Simulation summary

Q: What does DFT-r2SCAN give for interstitial Pt diffusion in anatase (TiO₂) (path: the lowest for long-range travel, charge +2) (remark: not checked against measurements)?
A: The lowest principal value of the elastic dipole difference, saddle point minus orientation-averaged ground state (positive = expansive) is -2.1 eV, the middle eigenvalue of ΔP = P_saddle − ⟨P_ground state⟩, with ⟨ ⟩ the average over orientations (positive for lattice expansion) is 4.8 eV and the largest principal value of the saddle-point elastic dipole tensor relative to the orientationally averaged ground-state dipole tensor (positive for lattice expansion) is 11.1 eV.

Task: estimate the r²SCAN+rVV10 result for the etch step (*Si)3SiH + NF2(g) → (*Si)3Si• + NHF2(g) (NF2• taking H) on Si(111), with one H on each top Si atom (1.15 nm² cell).
Answer: N-H distance at the transition state (a bond that the reaction forms) 1.37 Å, silicon–hydrogen separation in the transition state for the bond that breaks 1.70 Å and lower bound for the imaginary wavenumber at the transition state 1329 cm⁻¹

Q: What does r²SCAN+rVV10 give for a gain peak (mostly the N-N stretch of NH2 bonded to N) in the infrared difference spectrum (after less before, reacting groups only, field normal to the surface, 20 cm-1 line width) of the step O-MoCl4* + N2H4 → O-MoCl3(NHNH2)* + HCl (earlier: MoCl5 binds at O-H and loses Cl as HCl) on α-cristobalite SiO2(101) with 4.9 single silanols per nm² (1.6 nm² cell) (remark: not checked against measurements; the product may have lower forms)?
A: The height-matched single-line IR intensity gained per simulation cell is 19 km/mol.

Task: estimate the r²SCAN + T-matrix and Boltzmann transport result for I on C's site in C (Fd-3m) (charge +2, 1 unpaired electron, no free-carrier scattering) (remark: this method missed its lab check on dopants that give free carriers; leaves out scattering by the defect's spin or reorientation; rough, as it's largely extrapolated to long waves).
Answer: k_L (300 K, defect conc. 1e21 cm⁻³) 75.5 W/mK